When an In atom (with a share of the trapped electrons; neighbours O at 2.13, 2.16, 2.26, 2.34 and 2.47 Å; nearest metal In at 2.96 Å; 3.86 Å from the defect) at an O vacancy holding one H (charge -1; as H on metal; the missing O was bonded to 3 In; nearest metals In at 1.9 Å, In at 2.0 Å, In at 2.2 Å, Zn at 3.0 Å and In at 3.1 Å) in amorphous InGaZnO<sub>4</sub> is calculated with r2SCAN meta-GGA (remark: not checked against measurements; a learned potential made the glass; it may ionize in a larger cell; metals trap two of the electrons, and in HSE06 such forms are almost never as stable as charge +1; without the cell's charged background, about 0.2 eV higher per unit of positive charge; with the core hole its sign may differ), the In 1s BE shift (initial state only) vs. mean In BE of the defect-free film is 0.42 eV and the initial-state ΔBE(In 1s) vs. the same atom without the defect is -0.08 eV.